r²SCAN+rVV10 run on clean Ge(001)-(2×1) surface, reaction GeH3SiH3(g) → GeH2SiH3* + H* (dissociative adsorption) at neighbouring atoms of two dimers in one row (bare Ge and bare Ge), periodic surface cell, 2.56 nm² (remark: not checked against measurements) finished: adsorption energy before reaction (negative if bound) = -0.61 eV, reaction energy (from the separated reactants to the product) = -1.64 eV
rev-vdW-DF2 run on AlH2(acac) adsorbed on Al-terminated Ni2Al3(10-11), acac: acetylacetonate (remark: this method missed its lab check on binding energies; a bond is so stretched that an adsorbate may be little more than its pieces) finished: harmonic free energy of adsorption at 10 Pa (200 °C) = -1.48 eV, harmonic free energy of adsorption at 10 Pa (300 °C) = -1.16 eV, harmonic free energy of adsorption at 10 Pa (400 °C) = -0.84 eV